With ωB97M(2) with measured sublimation enthalpies, we obtain for the reaction Mo(acac)3(g) + 3/4 (CH3)3CNH2(g) → Mo(s) + 3/4 CH3CN(g) + 27/4 C2H4(g) + 3 CO2(g) (acac: acetylacetonate) (remark: the same calculation in ωB97M-V missed its lab check) an enthalpy of reaction at 298 K of 5.64 eV. Calculations on the reaction Ru(C6H6)(chd)(g) + 31/2 O2(g) → Ru(s) + 12 CO2(g) + 7 H2O(g) (chd: 1,3-cyclohexadiene) with ωB97M-V with measured sublimation enthalpies (remark: this method missed its lab check) yield an enthalpy of reaction at 298 K of -68.07 eV. With ωB97M-V with measured sublimation enthalpies, we obtain for the reaction RhF6(g) + 3/2 N2H4(g) → Rh(s) + 3/2 N2(g) + 6 HF(g) (remark: this method missed its lab check) an enthalpy of reaction at 298 K of -11.68 eV.